Crystal & Symmetry & Case & Theory & Average nearest-neighbour interatomic distance [Å] & d$_{min}$(Se–first shell) [Å] & Largest Se–ligand distance in the first coordination shell [Å] \\
\hline
PtSSe$_3$V & P3m1 & [1$\bar{1}$00], [0001] shear strain component = +3% & PBE+D3(BJ) & 2.468 & 2.486 & 2.559 \\